First-principles data

| Formula | Symmetry | Case | Method | Remark | Result |
|---|---|---|---|---|---|
| amorphous SiO2 with 4.1 OH per nm² | - | tetrakis(dimethylamido)hafnium adsorbed on a full inhibitor layer of butyltrihydroxysilane (bound by Si(nBu)(OH)3 + H* → SiC4H11O2* + H2O; 2.8 per nm²), less one molecule per cell,, 1.45 nm² cell | transition-state theory on HSE06-D3(BJ)//r2SCAN+rVV10 | not checked against measurements; a better pose may have been missed; one patch of a glass that a learned potential made; the slab has a lower form; with estimated vibrations | log10 of the molecular desorption rate constant in s⁻¹ at 150 °C 11.4 |
| GdScO3 in its perovskite form | - | (001) epilayer, biaxial strain +3%, SG Cc | LDA | not checked against measurements | elastic strain energy relative to the stress-free state 227.8 meV per formula unit; average in-plane stress σ_avg (> 0 for tension) 4.8 GPa |
| polar Pca2₁ phase of ZrO2 with 6.25 cat.% Ce | - | zero pressure, one Zr30Ce2O64 SQS | GGA-PBEsol | not checked against measurements | BH 206 GPa; Hill average of the shear modulus, μH 99 GPa |
| hydroxylated α-Al2O3(0001) surface with 15.3 bridging OH groups per nm² | - | Al atom (bonded to C and 2 Cl, and to O of the surface) of intact adsorbed AlMeCl2, 0.73 nm⁻² coverage | r2SCAN+rVV10 | - | Al-C bond distance 1.95 Å; smallest bond length d(Al–Cl) 2.17 Å; largest bond length d(Al–Cl) 2.19 Å; d(Al–O_surf) 1.85 Å; z coordinate relative to the highest non-hydrogen atom of the slab without adsorbate 2.1 Å |
| Ca-substituted perovskite BaTiO3 (1 Ca on Ba sites per 8 formula units) | - | stress-free, space group Cm, pseudocubic axes a ≤ b ≤ c | GGA-PBEsol | not checked against measurements; functionals give different space groups | cell parameter a 3.955 Å; lattice parameter b 3.955 Å; c-axis lattice constant 4.013 Å; volume per formula unit 62.77 Å^3; average inter-octahedral bond angle at the shared anions 172.2 deg; max. cell-angle deviation from 90° 0.2 deg |
| Si(100)-(2×1), with one Cl on each dimer atom | - | SiHCl3 adsorbed, 1.18 nm² cell, gas at 10 Pa | transition-state theory on rev-vdW-DF2//r2SCAN+rVV10 | not checked against measurements | log₁₀ of the equilibrium fractional surface coverage of the undissociated molecule at 250 °C, reactions excluded -10.2 |
| an isolated pair of neutral Sc and Nb atoms | - | lowest electronic state found, relative to the separate atoms | scalar-relativistic Hartree-Fock | not checked against measurements | interaction energy ΔE_int at 0.25 Å 9079.4 eV; interaction energy ΔE_int at 0.3 Å 6019.7 eV; interaction energy ΔE_int at 0.35 Å 4128.8 eV; interaction energy ΔE_int at 0.4 Å 2848.9 eV; interaction energy ΔE_int at 0.45 Å 2040.1 eV; interaction energy ΔE_int at 0.5 Å 1507.0 eV |
| Rh2LaP2 | P4/nmm, #129 | r2SCAN lattice parameters and atomic positions | PBEsol + Boltzmann transport with a constant relaxation time | the same calculation in r2SCAN missed its lab check on Hall coefficients for a constant mean free path; so anisotropic that a polycrystal's value can lie far from the mean | ordinary low-field Hall coefficient RH for B ∥ a at 295 K (negative for electrons) 4.35 ×10⁻¹⁰ m³/C; ordinary weak-field Hall coefficient at 295 K with the field along the c axis (negative for electron-like carriers) 3.67 ×10⁻¹⁰ m³/C; orientation-averaged normal Hall coefficient at 295 K (low field, negative for n-type conduction) 4.12 ×10⁻¹⁰ m³/C |
| W(110) (clean surface) | - | trichloro(cyclopentadienyl)hafnium adsorbed on a full inhibitor layer of butanethiol (bound by BuSH → C4H9* + S* + ½ H2; 2.7 per nm²), in-plane cell area 1.48 nm², pressure of the gas 10 Pa | transition-state theory on optB88-vdW//r2SCAN+rVV10 | not checked against measurements; with estimated vibrations | log₁₀ of the equilibrium fractional surface coverage of the undissociated molecule at 250 °C, reactions excluded -6.0 |
| Pt(111) (clean surface) | - | reaction Mo(MeCp)(CO)2(NO) → Mo(MeCp)(CO)2* + NO* (Mo(MeCp)(CO)2(NO) = dicarbonyl(methylcyclopentadienyl)(nitrosyl)molybdenum), 1.07 nm² surface unit cell | rev-vdW-DF2//r2SCAN+rVV10 | r2SCAN+rVV10 missed its lab check on barriers; its electronic state is in doubt | energy barrier with respect to the adsorbed state 0.12 eV; transition-state energy referenced to the reactants at infinite separation -2.59 eV |
| the gas-phase reaction SnCpMe3 → SnCpMe2 + Me | - | - | PBE0-D3(BJ) | - | enthalpy of bond dissociation at 298 K 275.6 kJ/mol; reaction entropy change at 298 K, 1 bar 155 J/(mol K) |
| non-crystalline In–Ga–Zn oxide with [In]:[Ga]:[Zn] = 3:1:1 | - | O atom (bonded to 3 In; 2.69 Å from the defect) at an O vacancy (charge 0; the missing O was bonded to 2 In, 1 Ga and 1 Zn; nearest metals In at 1.4 Å, Ga at 1.7 Å, Zn at 2.5 Å, In at 2.5 Å and In at 3.7 Å) | LAK on r2SCAN geometries | such values missed their lab check; a learned potential made the glass | ¹⁷O quadrupole coupling C_Q (eQV_zz/h) 5.22 MHz |
| adsorbed layer of bromine atoms on the Si termination of C49-TiSi2(021) (lattice constants a < c < b) | - | 1.36 nm² surface supercell | rev-vdW-DF2 | - | work function at an adsorbate density of 0.7 nm⁻² 4.85 eV; Bader net charge per adsorbed species (mean) at 0.7/nm² -0.60 e; work function at an adsorbate density of 3.7 nm⁻² 4.48 eV; Bader net charge per adsorbed species (mean) at 3.7/nm² -0.60 e; work function at an adsorbate density of 5.2 nm⁻² 4.98 eV; Bader net charge per adsorbed species (mean) at 5.2/nm² -0.59 e |
| bixbyite In2O3 | Ia-3, #206 | N_O-Si_In, charge +3, spin 1/2, on the In site with 6 O at a mean 2.19 Å, about C1 symmetry, nucleus: In with 5 O at 2.12 to 2.15 Å, 3.0 Å from the atom with the most spin | HSE | the isotropic part lacks core polarization | Fermi contact hyperfine parameter a of ¹¹⁵In -14.6 MHz; anisotropic ¹¹⁵In hyperfine interaction constant b (A∥ = a + 2b) 0.83 MHz |
| tetragonal (P42/nmc) Hf0.5Zr0.5O2 with Gd on 6.25% of the cation sites and F on 3.12% of the anion sites | - | stress-free, one quasi-random Hf15Zr15Gd2O62F2 cell | HSE | not checked against measurements; the tetragonal cell is distorted, and is tetragonal only on average | shortest pseudocubic lattice parameter 5.108 Å; median of the three pseudocubic lattice parameters 5.115 Å; largest pseudocubic lattice parameter 5.219 Å |
| splitting of a free RuO2 molecule into neutral RuO and O fragments | - | - | ωB97M-V//ωB97X-D3(BJ) | not checked against measurements | 0 K bond dissociation energy 5.22 eV |
| amorphous In-Ga-O with In:Ga = 1:1 | - | In atom (bonded to 5 O at 2.04 to 2.23 Å), defect-free, melt-quenched sample 1 | LAK on r2SCAN geometries | such values missed their lab check, which had only other elements; a learned potential made the glass | ¹¹⁵In NQCC (C_Q) 180 MHz |
| Au | Fm-3m | free-standing 0.73 nm thick (110) film, 5 atomic layers, 300 K, current along [001] | PBEsol + non-self-consistent spin-orbit coupling on rescaled r2SCAN geometries | not checked against measurements | ballistic conductance per unit width G/W 6.49 G₀/nm; area-normalized ballistic conductance 0.696 ×10¹⁵ S/m²; specific ballistic conductance (G/A) divided by its bulk value 0.788; ratio of electrical conductivity to that of the bulk for a common constant relaxation time 0.619 |
| zinc blende BAs | - | Si_i center, defect charge of +2 | GGA-PBEsol | from a small supercell, whose images affect the defect strongly | Si self-force constant (same in all directions) 13.2 eV/Å² |
| baddeleyite-type HfO2 | - | Ru_Hf center, charge -1, spin 1/2, about C1 symmetry, nucleus: O with 3 Hf at 2.13 to 2.23 Å and 1 Ru at 2.23 Å, 2.23 Å from the atom with the most spin | r2SCAN on HSE06 geometries | in a test radical the isotropic part was over 25% off the all-electron value | ¹⁷O isotropic hyperfine coupling constant -8.51 MHz; oxygen-17 anisotropic hyperfine constant b, defined by A∥ = a + 2b -2.60 MHz |
| perovskite CaZrO3 | - | (111) film at 0% biaxial strain, space group P21/c | LDA | not checked against measurements | elastic strain energy relative to the stress-free state 13.0 meV per formula unit; average in-plane stress σ_avg (> 0 for tension) 1.8 GPa |
| freestanding Hf0.5Zr0.5O2 membrane with (112) faces and 8 cation layers, derived from the tetragonal P42/nmc polymorph | - | hkl for a 3.6 × 3.6 × 5.2 Å cell, Hf/Zr planes alternating, +3 O (peroxide) per face per 37 Å² | r2SCAN+rVV10 | not checked against measurements; it may have no barrier to the lower form; only metastable; the k-mesh can miss a band edge | ionization energy (IE) on the side with the higher vacuum energy 7.30 eV; IE (lower-E_vac face) 7.05 eV; electron affinity referenced to the higher of the slab's two vacuum levels 4.40 eV; lower-vacuum-level-side electron affinity 4.15 eV; computed Eg (counting any surface states) 2.9 eV |
| a free-standing (001) film of 6 cation layers cut from polar orthorhombic (Pca21) ZrO2 | - | polar axis c, 1×2 cell, with 2 × (OH⁻ added on the positive face and H⁺ added on the negative face), doped with 1 Al for Zr and 1 interstitial H per 53 Å² cell, dopants in the outermost cation layer at the polarization's negative face | one-shot HSE06 on r2SCAN+rVV10 orbitals and geometries | not checked against measurements | solution energy (corundum and H2O consumed, monoclinic ZrO2 formed) -0.762 eV per Al |
| gas-phase dissociative electron attachment e⁻ + Zr(MeCp)2Me(OMe) → Zr(MeCp)Me(OMe)⁻ + MeCp | - | - | PBE0-D3(BJ)//ωB97X-D3(BJ) | not checked against measurements | minimum energy thermochemically required for the reaction at 0 K 3.66 eV |
| CO2 adsorbate on the mixed molybdenum/nitrogen termination of beta-Mo2N(001) | - | - | optB88-vdW//rev-vdW-DF2 | the same calculation in rev-vdW-DF2 missed its lab check on binding energies | harmonic ΔG_ads at 200 °C, 10 Pa -0.75 eV; harmonic ΔG_ads at 300 °C, 10 Pa -0.49 eV; harmonic ΔG_ads at 400 °C, 10 Pa -0.25 eV |
| Si0.5Ge0.5(100)-(2×1), with one H on each dimer atom | - | etch step H2O2(g) → H2O (near the surface, with no covalent bond to it) + O (on the site's own Ge and its neighbour Si), with the surface's Ge-Si (the named bond) parted (the first reaction of H2O2 near the Ge-Si dimer bond of (*Si)2(*SiH)GeH), at a site where one Si atom starts bonded to H at 1.49, Ge at 2.38, Ge at 2.39, Ge at 2.44 Å, 1.22 nm² cell | HSE06-D3(BJ)//r2SCAN+rVV10 | not checked against measurements; one random arrangement of the alloy | reactant adsorption energy before reaction (negative means binding) -0.22 eV; reaction energy from the separated reactants to the product -4.58 eV |
| amorphous InGaZnO4 (cooled at 3 K/ps) | - | O atom (bonded to 3 In and 1 Zn; 3.26 Å from the defect) at interstitial H (charge +1; as a hydroxyl; nearest metals In at 2.3 Å, Zn at 2.4 Å, Zn at 2.4 Å, Ga at 2.7 Å and In at 2.8 Å) | r²SCAN | not checked against measurements; a learned potential made the glass; includes a lasting rearrangement of the glass; without the cell's charged background, about 0.2 eV higher per unit of positive charge; with the core hole its sign may differ | initial-state contribution to the O 1s binding energy shift from the average over O atoms in the defect-free film -0.05 eV; ΔEB(O 1s, initial state) with respect to the same site in the defect-free cell 0.10 eV |
| Cu2O(100) with 5.6×10¹⁴ cm⁻² bridging OH (copper native oxide model) | - | reaction Mo(MeCp)(CO)2(NO) → C8H6MoNO3* + H* (by C-H scission; Mo(MeCp)(CO)2(NO) = dicarbonyl(methylcyclopentadienyl)(nitrosyl)molybdenum), in-plane cell area 1.43 nm², pressure of the gas 10 Pa | transition-state theory on r2SCAN+rVV10 | this method missed its lab check on sticking probabilities; a by-product's leaving isn't counted; a lower path may exist; the product can fall back, so it assumes a further step that takes 1 s; with estimated vibrations | log10 of the net turnover frequency in s⁻¹ at 150 °C, neglecting competing reactions -10.4; log10 of the net turnover frequency in s⁻¹ at 250 °C, neglecting competing reactions -11.1; log10 of the net turnover frequency in s⁻¹ at 350 °C, neglecting competing reactions -11.7; log10 of the net turnover frequency in s⁻¹ at 450 °C, neglecting competing reactions -12.1 |
| the aqueous cleavage of the Si-O bond of Si(OSiH3)2(CH3)-OSiH3 (a cluster model of a low-k organosilicate) by HF | - | 3 further explicit waters, etchant at 1 mol/L, associative path | DLPNO-CCSD(T)/CBS//B3LYP-D4 plus ωB97M-V/SMD solvation | this method missed its lab check | Gibbs free energy barrier at 25 °C (largest rise from the reactants or any preceding minimum) 87.1 kJ/mol; log10 of the pseudo-first-order Eyring rate constant per bond in s⁻¹ at 25 °C and 1 mol/L etchant -2.5 |
| (11-20)-plane 180° domain wall of wz-Al0.500Mg0.250Ti0.250N | - | armchair inversion domain wall, one random 240-site supercell | PBEsol on r2SCAN+rVV10 geometries | not checked against measurements | domain wall energy 197 mJ/m²; mean areal energy barrier for flat-wall motion over one step 140 mJ/m² |
| gas-phase reaction Co(acac)3 → Co(acac)2 + acac | - | acac: acetylacetonato | ωB97M(2)//PBE0-D3(BJ) | not checked against measurements; the functionals disagree widely | enthalpy of bond dissociation at 298 K 255.8 kJ/mol |
| AlH2(EtCp) adsorbed on Al/Ni-terminated NiAl(110) | - | - | r2SCAN+rVV10//rev-vdW-DF2 | the same calculation in rev-vdW-DF2 missed its lab check; some starts fell apart, so it may be short-lived | E_ads (negative if bound) -2.73 eV; formation energy w.r.t. Al(s) + CH4(g) + H2(g) 5.99 eV |